{"formula": "wurtzite GaN", "sg": "P6_3mc", "case": "substitutional Mg impurity at the Ga site adjacent to a N-site vacancy (Mg_Ga–V_N), charge +1, spin 1/2, about Cs symmetry, nucleus: Ga with 3 N at 1.89 Å, 3.55 Å from the atom with the most spin", "xc": "DD-PBE0 on HSE06 geometries", "remark": "this charge is never the stable one", "quadrupole coupling eQVzz/h of ⁶⁹Ga [MHz]": 88.7, "net spin on the atom (in its Voronoi cell) [electrons]": 0.135}